monoclinic Si7Sn [#8] | GFN1-xTB (tight binding) | average volume per atom: 22.9 Å³/atom
CsRbPb2Br6 [Pmn21] | PET-OMat-S+D3(BJ) (machine-learned potential) | average volume per atom: 36.4 Å³/atom
tetragonal As2B3InSb2 [#115] | DFT-PBEsol | average volume per atom: 18.9 Å³/atom
CsRbAu2O4 [Amm2], at 1 GPa | DFT-PBEsol | average volume per atom: 21.9 Å³/atom